At the DFT-r2SCAN level, an AlGaB2N4(11-20) slab (P3m1) (film 7.2 angstroms in thickness) shows an ionization energy of 5.25 eV.
According to DFT-r2SCAN, an isolated sheet of tantalum vanadium oxide (TaVO5) (P2_1/m) (thickness 1 layer) has an ionization energy of 9.01 eV.
According to HSEsol, the (11-20) surface plane of magnesium zinc sulfide (MgZn2S3) (R3m) (film 7.7 angstroms in thickness) has an ionization energy of 7.00 eV.
According to HSE06@PBE, the (010) surface of In2AlPAs2 (Cm) (6.3 Å film) has an ionization energy of 5.59 eV.
According to PBE+D3(BJ), an isolated sheet of BiSbSe2Te (R3m) (3 monolayers) has an ionization energy of 5.25 eV.
According to DFT-PBE, an AlIn2PSb2(0 1 0) slab (Imm2) (film 4.4 angstroms in thickness) has an ionization energy of 4.52 eV.
At the HSE06@PBE level, the (001) surface of TaNO (C2/m) (12.8 Å film) shows an ionization energy of 6.81 eV.
At the DFT-r2SCAN level, an isolated sheet of Hf3S3Te2Se (P31m) (thickness 1 layer) shows an ionization energy of 5.15 eV.
At the DFT (LDA) level, Br_I in a sheet of zinc iodide (ZnI2) (1 out of 24) shows an ionization energy of 6.04 eV.
At the DFT-PBEsol level, an α-GaF3(10-10) slab (film 4.3 angstroms in thickness) shows an ionization energy of 9.92 eV.
At the PBE+D3(BJ) level, the (1 1 0) surface plane of indium nitride (InN) (F-43m) (film 10.6 angstroms in thickness) shows an ionization energy of 5.20 eV.
According to DFT-PBE, the (100) surface of In2O3 (Pbcn) (16.0 Å film) has an ionization energy of 5.93 eV. Experimentally, In2O3 (Ia-3) has an ionisation energy of 8.15 eV.
At the DFT-PBE level, a sheet of WMoTe4 shows an ionization energy of 4.79 eV.
According to DFT-PBEsol, a Pb5S2Se2Te(11-20) slab (R-3m) (film 8.6 angstroms in thickness) has an ionization energy of 4.72 eV.
According to rev-vdW-DF2, neutral Se_Ge in a sheet of GeSb2Se4 (supercell of 28 atoms) (remark: doubtful) has an ionization energy of 4.89 eV.
At the DFT-PBEsol level, the (11-20) surface plane of magnesium cadmium telluride (MgCdTe2) (R3m) (film 4.6 angstroms in thickness) shows an ionization energy of 5.67 eV.
According to rev-vdW-DF2, an isolated sheet of PAsO4 (Pnma) (thickness 1 layer) has an ionization energy of 8.87 eV.
At the DFT-PBEsol level, the (110) surface of zinc-blende InP (F-43m) (4.2 Å film) shows an ionization energy of 5.38 eV. Measurements on it find an ionisation energy of 5.69 eV ((110) face, photothreshold).
At the DFT-PBE level, the (001) surface of γ-SnF2 (P41212) (6.2 Å film) shows an ionization energy of 5.87 eV.
At the DFT-PBE level, a cinnabar HgTe(10-10) slab (film 9.6 angstroms in thickness) shows an ionization energy of 4.83 eV. When HgTe (F-43m) is measured, the ionisation energy is 5.5 eV (photoelectric threshold).
According to r2SCAN+D3(BJ), the (110) surface of Li2ClF (P4/mmm) (11.8 Å film) has an ionization energy of 7.84 eV.
According to HSE06@PBE, an isolated sheet of indium gallium sulfide (InGaS2) (R3m) (thickness 1 layer) (remark: doubtful) has an ionization energy of 7.07 eV.
According to RPBE, a ZrSiO4(1 0 0) slab (I-4m2) (film 3.7 angstroms in thickness) has an ionization energy of 7.18 eV.
At the DFT-HSE06 level, a (10-10)-oriented slab of zinc selenide (ZnSe) (ca. 10 Å thick) shows an ionization energy of 6.25 eV.